DFT results

* amorphous gallium zinc oxide with an atomic Ga:Zn ratio of 2:1, Ga atom (bonded to 4 O; to 5 O without the defect; 1.45 Å from the defect) at an O vacancy (charge 0; the missing O was bonded to 3 Ga; nearest metals Ga at 1.4 Å, Ga at 2.2 Å, Ga at 2.8 Å, Zn at 3.3 Å and Ga at 3.3 Å): r2SCAN meta-GGA (remark: not checked against measurements; a learned potential made the glass; with the core hole its sign may differ) initial-state gallium 1s core-electron binding energy minus its mean value in the film without defects 0.03 eV, initial-state Ga 1s core-level binding energy shift relative to the same atom in the defect-free structure -0.44 eV
* amorphous gallium zinc oxide with an atomic Ga:Zn ratio of 1:1, Ga atom (bonded to 4 O; 3.42 Å from the defect) at an O vacancy holding one H (charge +1; as H on metal; the missing O was bonded to 1 Ga and 2 Zn; nearest metals Zn at 1.7 Å, Zn at 2.0 Å, Ga at 2.9 Å, Ga at 3.0 Å and Ga at 3.4 Å): r2SCAN meta-GGA (remark: not checked against measurements; a learned potential made the glass; without the cell's charged background, about 0.2 eV higher per unit of positive charge; with the core hole its sign may differ) initial-state gallium 1s core-electron binding energy minus its mean value in the film without defects -0.12 eV, initial-state Ga 1s core-level binding energy shift relative to the same atom in the defect-free structure 0.07 eV
* low-density non-crystalline InGaZnO4 (mass density 5.24 g/cm³), Ga atom (with a share of the trapped electrons; neighbours O at 1.86, 1.89 and 1.95 Å; nearest metal Ga at 2.58 Å; 1.44 Å from the defect) at an O vacancy with one H 2.1 Å away (charge -1; as H on metal; the missing O was bonded to 2 Ga and 1 Zn; the metals nearest to the vacant site are Ga at 1.4 Å, Ga at 1.4 Å, Zn at 1.9 Å, Ga at 3.8 Å and In at 3.8 Å): r2SCAN meta-GGA (remark: not checked against measurements; a learned potential made the glass; metals trap two of the electrons, and in HSE06 such forms are almost never as stable as charge +1; without the cell's charged background, about 0.2 eV higher per unit of positive charge; with the core hole its sign may differ) initial-state gallium 1s core-electron binding energy minus its mean value in the film without defects 0.08 eV, initial-state Ga 1s core-level binding energy shift relative to the same atom in the defect-free structure -0.05 eV
* amorphous gallium zinc oxide with an atomic Ga:Zn ratio of 5:1, Ga atom (bonded to 4 O; 3.83 Å from the defect) at an O vacancy (charge 0; the missing O was bonded to 2 Ga and 1 Zn; nearest metals Ga at 1.2 Å, Ga at 1.6 Å, Zn at 2.5 Å, Ga at 3.1 Å and Ga at 3.3 Å): r2SCAN meta-GGA (remark: not checked against measurements; a learned potential made the glass; with the core hole its sign may differ) initial-state gallium 1s core-electron binding energy minus its mean value in the film without defects -0.38 eV, initial-state Ga 1s core-level binding energy shift relative to the same atom in the defect-free structure -0.11 eV
* amorphous indium gallium oxide with an atomic In:Ga ratio of 1:5, Ga atom (neighbours O at 1.83, 1.84 and 1.87 Å; H at 1.62 Å; nearest metal Ga at 3.08 Å; 1.62 Å from the defect) at interstitial H (charge -1; as H on metal; nearest metals Ga at 1.6 Å, In at 2.0 Å, In at 3.3 Å, Ga at 3.4 Å and Ga at 3.5 Å): r2SCAN meta-GGA (remark: not checked against measurements; a learned potential made the glass; usually not the lowest form at this charge; without the cell's charged background, about 0.2 eV higher per unit of positive charge; with the core hole its sign may differ) initial-state gallium 1s core-electron binding energy minus its mean value in the film without defects -0.04 eV, initial-state Ga 1s core-level binding energy shift relative to the same atom in the defect-free structure -0.12 eV
* amorphous oxide with a metal composition of In:Ga:Zn = 1:4:1, Ga atom (bonded to 4 O; 3.05 Å from the defect) at an O vacancy with one H 2.5 Å away (charge +1; as H on metal; the missing O was bonded to 3 Ga; the metals nearest to the vacant site are Ga at 1.8 Å, Ga at 2.2 Å, Ga at 2.3 Å, Zn at 2.8 Å and Ga at 3.1 Å): r2SCAN meta-GGA (remark: not checked against measurements; a learned potential made the glass; without the cell's charged background, about 0.2 eV higher per unit of positive charge; with the core hole its sign may differ) initial-state gallium 1s core-electron binding energy minus its mean value in the film without defects 0.07 eV, initial-state Ga 1s core-level binding energy shift relative to the same atom in the defect-free structure -0.26 eV
* amorphous indium gallium oxide with an atomic In:Ga ratio of 1:1, Ga atom (bonded to 4 O; 2.49 Å from the defect) at interstitial H (charge -1; as a hydroxyl; nearest metals Ga at 2.3 Å, Ga at 2.5 Å, In at 2.5 Å, In at 3.2 Å and In at 3.2 Å): r2SCAN meta-GGA (remark: not checked against measurements; a learned potential made the glass; metals trap two of the electrons, and in HSE06 such forms are almost never as stable as charge +1; includes a lasting rearrangement of the glass; without the cell's charged background, about 0.2 eV higher per unit of positive charge; with the core hole its sign may differ) initial-state gallium 1s core-electron binding energy minus its mean value in the film without defects -0.01 eV, initial-state Ga 1s core-level binding energy shift relative to the same atom in the defect-free structure 0.12 eV
* amorphous Ga2O3 (a-Ga2O3), Ga atom (bonded to 5 O; 3.74 Å from the defect) at interstitial H (charge -1; as H on metal; nearest metals Ga at 1.6 Å, Ga at 2.3 Å, Ga at 3.0 Å, Ga at 3.1 Å and Ga at 3.2 Å): r2SCAN meta-GGA (remark: not checked against measurements; a learned potential made the glass; usually not the lowest form at this charge; without the cell's charged background, about 0.2 eV higher per unit of positive charge; with the core hole its sign may differ) initial-state gallium 1s core-electron binding energy minus its mean value in the film without defects -0.31 eV, initial-state Ga 1s core-level binding energy shift relative to the same atom in the defect-free structure -0.01 eV